According to r2SCAN meta-GGA, Agᵢ migration in rhombohedral lanthanum aluminate (No. 167) (path: the lowest for long-range travel, charge +1) (remark: not checked against measurements) has a migration barrier of 1.35 eV. According to r2SCAN meta-GGA, interstitial H in amorphous In2O3 (in cells of 150 atoms) (-1 charge state, OH with O bonded to In×2 (2.17/2.24 Å), d(H···O) = 1.56 Å to the next O) (remark: a learned potential made the glass; this method's wavenumbers just missed their lab check) has a harmonic O-H stretch wavenumber of 2889 cm-1, a O-H bond length of 1.003 Å and a Bader charge of H of 0.60 e. At the RPBE on r²SCAN geometries level, the recoil ejection of F from the surface of (1̄11) facet of monoclinic HfO₂, bare before replacement of O by 2 F at 0.8 nm⁻² (fluorine at the very top of the slab, attached through 3 F–Hf bonds, recoiling perpendicularly outward, 0 K, 1.31 nm² cell) (remark: not checked against measurements) shows a frozen-atom removal energy (to take neutral F far away with every atom frozen) of 6.57 eV. According to RPBE ΔSCF on r²SCAN+rVV10 geometries, a Sn atom (in ClSn; bonded to Cl, and to Ta of the surface) of reacted SnCl4 (split into Cl2Sn (on Ta) and 2 × Cl (on Ta)) on clean c-TaN(100) with a distorted structure (adsorption density 0.65 nm⁻²) (remark: its lab check passed, but had no case like this; the thin slab distorts; the surface is metastable, as it has a lower form; the slab is probably too thin, so it may be 0.4 eV off; its calibration, in a metal, may not carry over; other products may be lower) has a core-level Sn 3d5/2 binding energy (from the Fermi level, calibrated to one measured line) of 485.56 eV. According to optB88-vdW//rev-vdW-DF2, Al(CH₃)₃ adsorbed on the CO-precovered Al-terminated RuAl(100) surface (11.2 CO/nm²) (surface cell area 1.07 nm²) (remark: the same calculation in rev-vdW-DF2 missed its lab check on clean surfaces; it may split as it lands) has an adsorption energy (negative if bound) of -0.46 eV. At the rev-vdW-DF2 level, the band of the torsion of OH bonded to Si (mixed with the bend of SeH bonded to Hf; one mode per cell) at the reacting site after the step O-HfCl3* + H2Se → O-HfCl2(SeH)* + HCl (earlier: HfCl4 binds at O-H and loses Cl as HCl) on α-cristobalite SiO₂(101) with a single-silanol density of 4.9 nm⁻² (cell area 1.6 nm²) (remark: not checked against measurements; the product may have lower forms; less sure, as it couples to atoms that were held) shows an infrared intensity (per cell, field normal to the surface) of 1.0 km/mol. At the DD-r²SCAN level, a vacancy on the Ge sublattice in argutite (germanium dioxide) (spin-polarized, total moment 2 μB at charge state 0 and 1 μB at charge state -1) (remark: the same atoms are lower as another defect) shows a mass-weighted displacement ΔQ between the charge states (0/-1) of 2.32 amu^½ Å and a largest displacement of an atom between the charge states (0/-1) of 0.17 Å. At the DD-r²SCAN level, a Fe dopant on a Ga site paired with a N self-interstitial in α-gallium nitride (most stable configuration of each charge state) (remark: not checked against measurements) shows a relaxation volume (charge +1, Fermi level at the valence band top) of 12.3 Å³, a relaxation volume (charge +1, Fermi level at the conduction band bottom) of 18.3 Å³, a slope of the formation energy with tensile biaxial strain in the (001) plane (charge +1, Fermi level at the valence band top) of -324 meV/%, a slope of the formation energy with tensile strain under uniaxial stress along [100] (charge +1, Fermi level at the valence band top, minimum over orientations) of -137 meV/% and a slope of the formation energy with tensile strain under uniaxial stress along [100] (charge +1, Fermi level at the valence band top, maximum over orientations) of -53 meV/%. According to DD-r²SCAN, an In-on-P antisite defect in cubic indium phosphide (No. 216) (spin-polarized, total moment 3 μB at charge state +1 and 2 μB at charge state 0) (remark: such barriers missed their lab check, and real ones can be far lower) has a Marcus capture barrier (electron capture at charge +1) of 0.27 eV, a classical capture barrier from the configuration-coordinate curves (hole capture at charge 0) of 0.28 eV and a Marcus capture barrier (hole capture at charge 0) of 0.18 eV. At the LAK on r²SCAN geometries level, an H atom (neighbours In at 1.81 Å (which has 4 O), In at 1.90 Å (5 O); nearest O at 2.51 and 2.59 Å) at interstitial H (charge -1; as H on metal; nearest metals In at 1.8 Å, In at 1.9 Å, Zn at 2.7 Å, Zn at 3.4 Å and In at 3.4 Å) in amorphous In-Ga-Zn oxide (In:Ga:Zn = 5:1:3) (remark: such values missed their lab check, which had only other elements; a learned potential made the glass; usually not the lowest form at this charge; includes a lasting rearrangement of the glass) shows a quadrupole coupling C_Q of ²H of 0.074 MHz and a field-gradient asymmetry η of 0.13. According to rev-vdW-DF2, the reaction Rh(cyclo[CCHCHCHCH])* → Rh* + cyclo[CCHCHCHCH]* on Si-terminated MnP-type RhSi(011) (axes b < a < c) precovered with 15.2 Si per nm² (surface cell area 1.58 nm²) (remark: this method missed its lab check on clean surfaces' barriers; the surface itself rearranges; an adsorbed state may be short-lived; the saddle has no imaginary mode on a rigid slab) has an activation barrier from the adsorbed reactant of 1.24 eV. At the transition-state theory with Eckart tunneling on ωB97M-V//ωB97X-D3(BJ) level, the gas-phase protolysis RuCp2 + CH3CH2OH → Ru(CH3CH2O)Cp + CpH (remark: this method missed its lab check on rates) shows a log10 of the rate constant in cm³ molecule⁻¹ s⁻¹ (100 °C, high-pressure limit) of -43.1, a log10 of the rate constant in cm³ molecule⁻¹ s⁻¹ (200 °C, high-pressure limit) of -36.8, a log10 of the rate constant in cm³ molecule⁻¹ s⁻¹ (300 °C, high-pressure limit) of -32.7 and a log10 of the rate constant in cm³ molecule⁻¹ s⁻¹ (400 °C, high-pressure limit) of -29.9. At the PBEsol on HSE06 geometries level, an O vacancy (charge 0; 2.7 Å into the amorphous SiO2 from the interface at the N face (000-1) of GaN; nearest its centre are Si at 0.9 Å, Si at 1.7 Å and O at 1.8 Å) in a stack of SiO2 on the polar faces of GaN (remark: atoms' shifts narrowly missed their lab check; one small model of the interface) shows an initial-state O 1s binding-energy shift caused by the defect (one atom 2.6 Å from the defect's centre) of 0.19 eV, an initial-state O 1s binding-energy shift caused by the defect (mean over 2 atoms 2.8 Å from the defect's centre) of 0.21 eV, an initial-state O 1s binding-energy shift caused by the defect (one atom 3.1 Å from the defect's centre) of 0.07 eV, an initial-state Si 2p binding-energy shift caused by the defect (one atom 3.2 Å from the defect's centre) of 0.92 eV, an initial-state Ga 2p binding-energy shift caused by the defect (one atom 3.2 Å from the defect's centre) of 0.17 eV and an initial-state Si 2p binding-energy shift caused by the defect (one atom 3.3 Å from the defect's centre) of 0.19 eV. According to r2SCAN meta-GGA, an In atom (neighbours O at 2.17, 2.19, 2.22, 2.22, 2.35 and 2.54 Å; H at 2.13 Å; nearest metal Zn at 3.09 Å; 2.12 Å from the defect) at an O vacancy with one H 2.3 Å away (charge 0; as H on metal; the missing O was bonded to 1 In and 3 Zn; the metals nearest to the vacant site are Zn at 1.7 Å, Zn at 1.8 Å, Zn at 1.8 Å, In at 2.3 Å and Ga at 3.6 Å) in In-Ga-Zn oxide (amorphous, 1:1:4 metal atomic ratio) (remark: not checked against measurements; a learned potential made the glass; it may ionize in a larger cell; this method's Ga and In couplings were 30 to 70% too small in two measured radicals; the isotropic part lacks core polarization; this form is never the stable one in HSE06) has an isotropic ¹¹⁵In hyperfine coupling of 118 MHz, a principal ¹¹⁵In hyperfine value (smallest in size) of 108 MHz, a principal ¹¹⁵In hyperfine value (middle in size) of 109 MHz and a principal ¹¹⁵In hyperfine value (largest in size) of 138 MHz. At the HSE06 on r²SCAN geometries level, an O atom (bonded to 2 In and 1 Ga; to 1 In and 2 Ga without the defect; 2.62 Å from the defect) at interstitial H (charge +1; as a hydroxyl; nearest metals In at 2.5 Å, In at 2.6 Å, In at 2.7 Å, Ga at 2.8 Å and Ga at 2.8 Å) in amorphous In-Ga oxide (In:Ga = 1:1) (remark: such values missed their lab check; a learned potential made the glass; includes a lasting rearrangement of the glass) shows a quadrupole coupling C_Q of ¹⁷O of 5.47 MHz. According to r²SCAN+rVV10//rev-vdW-DF2, CCCH2CH2CHO adsorbed on Ir(100) (remark: the same calculation in rev-vdW-DF2 missed its lab check) has a formation energy (against CH4(g), H2O(g) and H2(g)) of 4.28 eV. At the HSE06 hybrid DFT level, a Fe dopant on a Ga site paired with a N dopant on an O site in monoclinic gallium oxide (charge +1, spin 5/2, on the Ga site with 6 O at a mean 2.00 Å and the O site with 3 Ga at a mean 1.87 Å, about Cs symmetry, nucleus: Fe with 5 O at 1.94 to 2.13 Å and 1 N at 2.09 Å, part of the defect and with the most spin) (remark: transition-metal guests' couplings missed their lab check; the orbital term is left out, and may be large) shows an isotropic ⁵⁷Fe hyperfine coupling a of -20.4 MHz and an axial ⁵⁷Fe hyperfine coupling b (A∥ = a + 2b) of -0.27 MHz. According to optB88-vdW//rev-vdW-DF2, the reaction AlI₃* → AlI₂* + I* on Al-terminated Al₃Ti(110) precovered with 3.6 CH₃CH(CH₃)O per nm² (surface cell area 1.4 nm²) (remark: the same calculation in rev-vdW-DF2 missed its lab check on clean surfaces' barriers; the layer rearranges into a higher form than its reference, and a lower one may exist; an adsorbed state may be short-lived; it may split as it lands; the saddle has no imaginary mode on a rigid slab) has an activation barrier from the adsorbed reactant of 0.06 eV. At the r2SCAN meta-GGA level, an isolated [001] wire in vacuum, 0.77 nm in diameter, of Al₃Hf (No. 139) (Al3Ti-type (D022), 24 atoms per axial period, composition Al₁₈Hf₆) (remark: partly reconstructed from the ideal cut; magnetic here, unlike the bulk, perhaps spuriously) shows a mean change in bond length on relaxing from the ideal cut of 1.3 % and a largest distance between nuclei across the wire of 6.9 Å. According to ωB97M-V/SMD//B3LYP-D4, hydrolytic cleavage of the silicon–oxygen bond of the SiO₂ model compound SiF₃-OSiH₃ by H2O in an aqueous medium (in neat water with 4 additional explicit waters, associative route) (remark: this method missed its lab check) has a Gibbs energy of the reactant complex relative to the separated reactants (25 °C) of 25.7 kJ/mol, a Gibbs energy of the first transition state relative to the separated reactants (Si-O forms, 25 °C) of 31.3 kJ/mol, a Gibbs energy of the first intermediate relative to the separated reactants (adduct, 25 °C) of 12.0 kJ/mol, a Gibbs energy of the second intermediate relative to the separated reactants (adduct, 25 °C) of 7.2 kJ/mol, a Gibbs energy of the third transition state relative to the separated reactants (Si-O breaks and H transfer, 25 °C) of 32.4 kJ/mol and a Gibbs energy of the product complex relative to the separated reactants (25 °C) of 18.3 kJ/mol. At the harmonic transition-state theory on r²SCAN+rVV10//rev-vdW-DF2 level, SiH₃CH₃* → CH₃* + SiH₃* on Si-terminated CoSi₂(111) with 6.3 CH₂CHCH₂ nm⁻² preadsorbed (surface cell area 1.12 nm²) (remark: the same calculation in rev-vdW-DF2 missed its lab check on clean surfaces' barriers; the surface itself rearranges; the layer rearranges into a higher form than its reference, and a lower one may exist; the barrier may be too high, as the path starts above the reactants' lowest state; a structure isn't fully relaxed; the search may have missed a lower arrangement of the layer; the barrier may be too low, as DFT didn't follow the whole path) shows a log10 of the backward rate constant in s⁻¹ (300 °C, per site at unit coverages) of -6.3. At the binary-encounter-Bethe (BEB) theory on G0W0 levels//ωB97X-D3(BJ) level, gaseous PF2Br (name: bromodifluorophosphine) (remark: not checked against measurements) shows a total electron-impact ionization cross section at 12 eV of 0.180 Å², a total electron-impact ionization cross section at 15 eV of 1.16 Å², a total electron-impact ionization cross section at 20 eV of 2.91 Å², a total electron-impact ionization cross section at 30 eV of 5.74 Å², a total electron-impact ionization cross section at 50 eV of 8.22 Å² and a total electron-impact ionization cross section at 70 eV of 8.90 Å². At the HISS level, an As dopant on an O site in wurtzite zinc oxide (M_tot = 1 μ_B at q = +2, M_tot = 2 μ_B at q = +1, metastable state at q = +2) (remark: one charge is never the lowest (negative U); a lower electronic state was found; such values missed their lab check) shows a vertical emission energy if radiative (electron capture at charge +2) of 2.00 eV, a vertical photoionization energy (electron release from charge +1) of 3.42 eV and a vertical photoionization energy (hole release from charge +2) of 1.46 eV. At the HSE06 hybrid DFT level, a Zr dopant on a Ga site in cubic gallium phosphide (charge -1, spin 1, about Td symmetry, nucleus: Ga with 4 P at 2.36 Å, 6.69 Å from the atom with the most spin, mean of 12 alike) shows a net spin on the atom (in its Voronoi cell) of 0.001 electrons.